First-principles data

1. scandium iodide (P6_3/m), started as P63: r2SCAN+D3(BJ)+SOC ΔE (vs. P63/m phase) 0.00 meV/atom